First-principles data

[rev-vdW-DF2//r2SCAN+rVV10] amorphous SiO2 with 4.1 OH per nm², reaction O-H* + HfCp(OMe)3 → O-Hf(OMe)3* + CpH (HfCp(OMe)3 = (cyclopentadienyl)trimethoxohafnium), 1.45 nm² cell (remark: r2SCAN+rVV10 missed its lab check on barriers; one patch of a glass that a learned potential made; the adsorbed and transition states count from slightly different forms of the surface; the reference surface relaxed to a lower form; the slab has a lower form): activation barrier (from the adsorbed state) = 1.20 eV